| formula | symmetry | case | method | crystallographic density Dx [g/cc] | average nearest-neighbor distance [angstrom] | lattice parameter along the a axis [angstrom] | lattice parameter c [angstrom] | average distance d_avg from Au to the 12 nearest atoms [angstrom] | average distance d_avg from Ti to the 12 nearest atoms [angstrom] |
|---|---|---|---|---|---|---|---|---|---|
| TiAu | #164 | superlattice period 2 + 2 | PBE | 11.44 | 2.793 | 3.010 | 9.055 | 2.963 | 2.902 |